Computed values

Within HSE06@PBE, a freestanding sheet of In₄Te₂SeS is found to have a calculated E_gap of 1.57 eV.
Within GW (G₀W₀@LDA), YScAlN₃ (P3m1) (ε = +2.4% along [11̄00], all other strain components zero) is found to have a calculated E_gap of 1.15 eV.